{"compound": "bare α-Al2O3(0001)", "system": "surface Al atom (bonded to 3 O, and to N of the adsorbate; 0.5 Å above the adsorbate-free surface's top heavy atom) beside the adsorbed product of the step SiMe2(NMe2)2 → SiMe2(NMe2)* + NMe2*, coverage 0.73 per nm²", "method": "PBEsol ΔSCF on r2SCAN+rVV10 geometries", "remark": "its lab check passed, but had no case like this; its calibration, in a metal, may not carry over; the product may have lower forms", "Al 2p3/2 core-electron binding energy (CEBE) from the adsorbate-free substrate's vacuum level on a scale anchored to one measured line [eV]": 77.10}
{"compound": "α-quartz SiO2", "space_group": "P3221", "system": "Si-site Fe, charge +1, spin 3/2, about C2 symmetry, nucleus: O with 1 Si at 1.66 Å and 1 Fe at 1.69 Å, 1.69 Å from the atom with the most spin, mean of 2 alike", "method": "PBEsol on HSE06 geometries", "isotropic hyperfine interaction with the oxygen-17 nucleus [MHz]": -26.2, "¹⁷O axial hyperfine parameter b with A∥ = a + 2b [MHz]": 4.82, "CQ(¹⁷O) [MHz]": -3.45, "net spin within the atom's Voronoi cell [electrons]": 0.194}
{"compound": "wurtzite AlN alloyed with In and Y at 8.33% and 8.33% of the cation sites, respectively", "system": "stress-free, one quasi-random Al40In4Y4N48 cell", "method": "r2SCAN+rVV10", "remark": "this method missed its lab check", "basal-plane high-frequency permittivity ε∞,11, 3 ∥ c": 4.67, "high-frequency dielectric constant parallel to the c axis": 4.82}
{"compound": "subsurface interstitial O under the Al/Ir-terminated IrAl(110) surface", "system": "the most weakly bound atom of an adsorbed layer of 5.9 O atoms/nm² (3 per cell), with the others left on the surface, most stable site 2.15 to 4.3 Å deep", "method": "rev-vdW-DF2", "remark": "this method missed its lab check on pure metals; a whole plane shifted sideways, so it may depend on the slab's size", "energy relative to the adsorbed state O* [eV]": 3.61}
{"compound": "reaction Cu(PH3)(g) → Cu(g) + PH3(g)", "method": "B2GP-PLYP-D3(BJ)//ωB97X-D3(BJ)", "remark": "not checked against measurements", "0 K bond dissociation energy [eV]": 0.49}
{"compound": "the reaction TiI3* → TiI2* + I* on Al-terminated γ-TiAl(110)", "method": "harmonic transition-state theory on rev-vdW-DF2", "remark": "this method missed its lab check on barriers", "log10(k1/s⁻¹), forward step, T = 200 °C": 8.8, "log10(k1/s⁻¹), forward step, T = 300 °C": 9.4, "log10(k1/s⁻¹), forward step, T = 400 °C": 9.8, "300 °C reverse rate constant per site at unit coverages, log10(k/s⁻¹)": 11.2}
{"compound": "RhCl(PF3)2* + B* → Rh(PF3)2* + BCl* on Rh(211)", "method": "harmonic transition-state theory on rev-vdW-DF2", "remark": "this method missed its lab check on barriers; a bond is so stretched that an adsorbate may be little more than its pieces; the barrier may be far too high, as the path may not begin at the reactant's lowest pose; the path may not begin at the reactant's pose", "log10 of the forward rate constant in s⁻¹ at 200 °C, per site at unit coverages": -3.1, "log10 of the forward rate constant in s⁻¹ at 300 °C, per site at unit coverages": -0.5, "log10 of the forward rate constant in s⁻¹ at 400 °C, per site at unit coverages": 1.4}
{"compound": "reaction 5/2 Mo(s) + HCHO(g) → Mo2C(s) + 1/2 MoO2(s) + H2(g)", "method": "rev-vdW-DF2", "remark": "not checked against measurements", "reaction energy without zero-point or thermal corrections [eV]": -2.58, "reaction free energy at 200 °C with each gas at 1 bar [eV]": -2.44, "reaction free energy at 300 °C with each gas at 1 bar [eV]": -2.37, "reaction free energy at 400 °C with each gas at 1 bar [eV]": -2.32}
{"compound": "superlattice of alternating rutile TiO2 and GeO2 layers in the (100) orientation", "system": "2 and 2 cation planes in turn, stress-free, space group Pmn21", "method": "r2SCAN+rVV10", "remark": "not checked against measurements", "mean bond distance around Ti [angstrom]": 1.944, "minimum Ti bond distance d_min [angstrom]": 1.910, "effective co-ordination number of titanium": 5.9, "Δr_max(Ti) from the ideal site [angstrom]": 0.06, "mean bond distance around Ge [angstrom]": 1.896, "minimum Ge bond distance d_min [angstrom]": 1.889}
{"compound": "zinc-blende SiGe", "space_group": "F-43m", "system": "vacancy of Si, an ordered alloy, net spin 2 μB at charge -2 and 1 μB at charge -3", "method": "HISS", "remark": "the spin is unsure; one charge would lose its carrier to a band; this method missed its lab check", "E(−2/−3) - E_VBM [eV]": 1.37, "E_CBM - E(−2/−3) [eV]": -0.02}
{"compound": "4H-SiC", "system": "C-site Zn, 4H polytype, hexagonal (h) C site, charge -1, 1 unpaired electron", "method": "r2SCAN", "remark": "rough, as its electronic state depends on the k-points", "Zn–Si interatomic distance (3 closest Si neighbours) [angstrom]": 2.11, "harmonic zinc–silicon stretch constant for the 3 closest silicon atoms [eV/Å²]": 14.9, "d(Zn–Si) for the 4th nearest Si atom [angstrom]": 2.14, "bond-stretching force constant k between Zn and its 4th closest Si atom [eV/Å²]": 12.3}
{"compound": "gaseous SiF3(dmae)", "system": "name: (2-dimethylaminoethoxy)trifluorosilane", "method": "B2GP-PLYP-D3(BJ)//ωB97X-D3(BJ)", "remark": "not checked against measurements", "ionization energy without geometry relaxation [eV]": 10.57, "adiabatic ionisation energy to the rearranged cation [eV]": 8.00}
{"compound": "clean Cu(100) surface after uptake of 1.0 Cl atoms/nm²", "system": "reaction Cl(g) → Cl(surface), 1.01 nm² cell", "method": "rev-vdW-DF2//r2SCAN+rVV10", "remark": "r2SCAN+rVV10 missed its lab check", "integral reaction energy at this coverage, averaged from zero coverage [eV]": -3.49}
{"compound": "threefold-coordinated Ga with a dangling bond, bonded to two As and one O, near the interface of Al2O3 on the cation-terminated In0.5Ga0.5As(001) surface", "system": "0.5 Å into the In0.5Ga0.5As from interface 2, the lower cation-terminated (001) face of In0.5Ga0.5As against Al2O3, total charge 0, reaction: Ga-H + H2O → Ga-OH + H2", "method": "r2SCAN+rVV10", "remark": "one path at one site in one model; an end point may not be fully relaxed; more than one step, with one saddle converged; not checked against measurements", "transition-state energy ETS referenced to the isolated neutral passivated dangling bond and H2O(g) [eV]": 0.01}
{"compound": "amorphous In-Ga-O with In:Ga = 2:1", "system": "In atom (neighbours O at 2.12, 2.18, 2.23, 2.24 and 2.32 Å; nearest metal Ga at 3.39 Å; 2.28 Å from the defect) at an O vacancy (charge +1; the missing O was bonded to 1 In and 2 Ga; nearest metals Ga at 1.8 Å, Ga at 2.1 Å, In at 2.3 Å, In at 3.1 Å and In at 3.5 Å)", "method": "r2SCAN", "remark": "a learned potential made the glass; it may ionize in a larger cell; this form is never the stable one in HSE06", "atomic s spin population ρs in the PAW sphere [electrons]": 0.029, "l = 1 projected spin population in the atom's PAW augmentation sphere [electrons]": 0.014, "on-site d spin population (PAW sphere) [electrons]": 0.005}
{"compound": "gas-phase dissociative electron attachment e⁻ + Zr(MeCp)(OMe) → Zr(OMe) + MeCp⁻", "method": "r2SCAN-D4//ωB97X-D3(BJ)", "remark": "not checked against measurements", "reaction threshold energy from thermochemistry at 0 K [eV]": 2.97}
{"compound": "CoSi2", "space_group": "Fm-3m", "system": "Mo on Si's site", "method": "PBEsol", "remark": "not checked against measurements", "formation energy relative to the most stable Mo site in the extreme Co-rich limit, where a native defect has zero formation energy [eV]": 0.36, "formation energy relative to the most stable Mo site in the extreme Si-rich limit, where a native defect has zero formation energy [eV]": 0.78, "E_f − E_f,min for Mo sites at mid-range chemical potentials [eV]": 0.57}
{"compound": "a-Ta2O5 (4.7 OH/nm²)", "system": "reaction MoOF4 → MoOF3* + F*, 1.27 nm² cell, gas at 10 Pa", "method": "transition-state theory on rev-vdW-DF2//r2SCAN+rVV10", "remark": "this method missed its lab check on sticking probabilities; includes a surface proton's move; one patch of a glass that a learned potential made; the product can fall back, so it assumes a further step that takes 1 s; the slab has a lower form; with estimated vibrations", "log10(net TOF / s⁻¹) at 150 °C, without competing reactions": -6.3, "log10(net TOF / s⁻¹) at 250 °C, without competing reactions": -5.3, "log10(net TOF / s⁻¹) at 350 °C, without competing reactions": -6.3, "log10(net TOF / s⁻¹) at 450 °C, without competing reactions": -7.3}
{"compound": "the gas-phase ion-pair formation e⁻ + C2H5I → CH2I⁺ + CH3⁻ + e⁻", "system": "parent molecule: iodoethane", "method": "r2SCAN-D4//ωB97X-D3(BJ)", "remark": "not checked against measurements", "reaction threshold energy from thermochemistry at 0 K [eV]": 12.10}
{"compound": "free pair of neutral niobium and tellurium atoms", "system": "lowest electronic state found, the interaction energy over the bare nuclei's repulsion", "method": "scalar-relativistic r2SCAN", "remark": "not checked against measurements", "screening function at an interatomic distance of 0.35 Å": 0.0953, "screening function at an interatomic distance of 0.4 Å": 0.0747, "screening function at an interatomic distance of 0.45 Å": 0.0602, "screening function at an interatomic distance of 0.5 Å": 0.0498, "screening function at an interatomic distance of 0.6 Å": 0.0345, "screening function at an interatomic distance of 0.7 Å": 0.0234}
{"compound": "amorphous multicomponent oxide with In, Ga and Zn cations in a mole ratio of 3:1:1", "system": "O atom (bonded to 3 In and 1 Ga at 1.86 to 2.60 Å), defect-free, quenched sample 3", "method": "r2SCAN with semicore states", "remark": "such values missed their lab check; a learned potential made the glass", "oxygen-17 quadrupolar coupling C_Q [MHz]": -3.71}
{"compound": "In2O3 (cubic, Ia-3) with 6.25% Hf occupancy of the In sublattice (1.9×10²¹ cm⁻³)", "system": "periodic array of neutral dopants, site beside 6 O, at the undoped r2SCAN lattice, site symmetry 2, no spin-orbit coupling", "method": "HSE06 on r2SCAN geometries", "remark": "this method missed its lab check; another form is close in energy, and other methods may prefer it", "theoretical bandgap shift of the undoped host with the same number of added electrons and a uniform compensating background [eV]": -0.203, "absorption-edge upshift ΔE (undoped host + jellium, same electron concentration n) [eV]": 1.597, "optical mass m_opt with the donors replaced by host atoms and jellium at the same free-electron count [m_0]": 0.428, "unscreened plasma energy Ep of the undoped host with an equal conduction-electron density on a uniform positive background [eV]": 2.48}
{"compound": "gaseous IrCl(PF3)", "system": "name: chloro(trifluorophosphine)iridium", "method": "CCSD(T)//ωB97X-D3(BJ)", "remark": "not checked against measurements; not a one-electron transition, so may not be a spectrum's first strong band", "ionization energy without geometry relaxation [eV]": 9.85}
{"compound": "Si", "system": "substitutional Au complexed with substitutional C, charge +1, Cs but nearly C3v symmetry, local vibrational mode: the highest of 2, mainly a stretch of Si-C", "method": "r2SCAN", "proportion of the vibrational mode's kinetic energy localised on the carbon of the defect": 0.78, "squared amplitude of the normalized mass-weighted eigenvector on a Si atom 1.93 Å from the defect C": 0.15, "greater of the fractional contributions to the mode kinetic energy from the 2 Si neighbours 1.96 Å away from the C of the defect": 0.03, "mode KE fraction on one Si at 1.96 Å from defect C (lower of 2 values)": 0.03, "angle between ⟨111⟩ and the displacement of the defect C atom [degrees]": 12}
{"compound": "amorphous AlOF", "system": "reaction Al(HCOO)* + 2 F* → Al vacancy + AlF2(HCOO)(g) at a top Al atom (originally bonded to 4 F and 2 O), in a rebuilt form of the surface, 1.39 nm² cell", "method": "ωB97M-V//r2SCAN+rVV10", "remark": "not checked against measurements; one site of one small amorphous model", "desorption energy of the volatile etch product [eV]": 5.90}
{"compound": "magnesium oxide MgO", "system": "Mg-site Zn, neutral, 1e20 defects/cm³", "method": "HSE06 (partly with r2SCAN force constants) + T-matrix and Boltzmann transport", "remark": "the same calculation in r2SCAN missed its lab check", "lattice thermal conductivity κL at 300 K in the mass-only approximation for defect scattering [W m⁻¹ K⁻¹]": 46.8, "lattice thermal conductivity at 300 K with defect scattering from force-constant changes only [W m⁻¹ K⁻¹]": 53.7}
{"compound": "amorphous In-Zn-O with In:Zn = 1:1", "system": "In atom (bonded to 6 O at 2.10 to 2.36 Å), defect-free, quenched sample 1", "method": "r2SCAN with semicore states", "remark": "such values missed their lab check, which had only other elements; a learned potential made the glass; the sign means little, as η is near 1", "¹¹⁵In NQCC (C_Q) [MHz]": 172}
{"compound": "tetragonal (P42/nmc) Hf0.5Zr0.5O2 with Sc on 6.25% of the cation sites and compensating vacancies on 1.56% of the O sites", "system": "clamped to the polar phase's (111) plane at -1% biaxial strain, in its own lowest orientation, one quasi-random Hf15Zr15Sc2O63 cell", "method": "r2SCAN+rVV10", "ECN(O)": 3.4, "mean bond length around O [angstrom]": 2.142}
{"compound": "chlorine substituting for aluminum at the Σ7 (321)[-111] symmetric tilt grain boundary in CsCl-type RuAl", "system": "one solute atom per 1.00 nm²", "method": "RPBE", "remark": "not checked against measurements", "Rice-Wang change in work of separation per solute atom, solute at its most stable site on either fracture surface (negative if embrittling) [eV]": -3.59}
{"compound": "a shorted capacitor of wurtzite GaN (0001) between Ti(0001) electrodes", "system": "8 cation planes thick, hcp Ti strained to fit the film, single domain", "method": "r2SCAN+rVV10", "remark": "the same calculation in HSE06 missed its lab check; an electrode reconstructed; an interface reacted; carriers spilled into the film in r2SCAN+rVV10, so barriers and fields reflect a pinned band edge, not the interface; in GaN, electron barriers came out too high and hole barriers too low", "EC − EF at the interface that the polarisation points away from [eV]": -0.02, "Φn (P pointing toward the interface) [eV]": 1.29, "hole injection barrier at the electrode from which the polarization points away [eV]": 2.31, "hole Schottky barrier height with polarization pointing toward the interface [eV]": 1.00}
{"compound": "aqueous half-reaction [Ru(NH3)4(H2O)2]³⁺ + e⁻ ⇌ [Ru(NH3)4(H2O)2]²⁺", "method": "PBE0-D3(BJ)/SMD//B3LYP-D4 with 12 explicit outer waters", "remark": "the method's mean absolute error on like measurements is 0.19 V", "E° vs SHE [V]": 0.04}
{"compound": "the gas-phase ion-pair formation e⁻ + OsS3 → OsS2⁺ + S⁻ + e⁻", "method": "CCSD(T)//ωB97X-D3(BJ)", "remark": "not checked against measurements; some of this molecule's thresholds have a large triples correction; spin-contaminated", "reaction threshold energy from thermochemistry at 0 K [eV]": 11.43}